Calculated properties

monoclinic HfO2, indium dopant on a hafnium site next to a tin dopant on a hafnium site (In_Hf–Sn_Hf), charge -1, atom: Sn with 7 O at 2.04 to 2.43 Å, part of the defect by HSE06 ΔSCF on r²SCAN geometries (remark: such values missed their lab check, which had only other elements) => core-level Sn 3d binding-energy shift (relative to Sn on Hf's site at charge 0) -0.24 eV
SnO(001) with an amorphous Al2O3 overlayer, Sn atom (bonded to 4 O at 2.06 to 2.14 Å and 1 Al at 2.66 Å; 1.9 Å from the defect's centre; 2.0 Å into the SnO from the interface) at a regular Sn-Al bond with added H (charge +1; 0.3 Å into the SnO from the interface) in a stack by r²SCAN ΔSCF on HSE06+D3(BJ) geometries (remark: atoms' shifts narrowly missed their lab check; one small model of the interface; the passivant doesn't stay bonded at the defect; the named bond stays whole, and another breaks) => core-level Sn 3d binding-energy shift (relative to the mean line inside the SnO without the defect) 0.70 eV
CuAu-I ordered In0.5Ga0.5As, tin dopant on an indium site next to an interstitial hydrogen atom (Sn_In–H_i), In and Ga in alternate (001) planes (the real alloy is mostly random), charge 0, atom: Sn with 1 H at 1.83 Å and 4 As at 2.61 to 2.88 Å, part of the defect by PBEsol ΔSCF on r²SCAN geometries (remark: such values missed their lab check, which had only other elements; one k-point can split like atoms by about 0.3 eV) => core-level Sn 3d binding-energy shift (relative to Sn on In's site at charge +1) -0.63 eV